First-principles data

At the GGA-PBEsol level, GaAlSb2 [R3m] (pressurized to 4 GPa) shows a volume of 27.0 Å³ per atom. According to BLYP, CoPtSi4 [P4/mmm] (pressurized to 3 GPa) has a volume of 15.2 Å³ per atom. At the PET-MAD-S 1.6 (machine-learned potential) level, BeZn4S5 [I-4m2] shows a volume of 18.5 Å³ per atom. At the r²SCAN level, Ba2AuP [Fm-3m] (biaxially strained by +1.5% in the (111) plane) shows a volume of 31.2 Å³ per atom.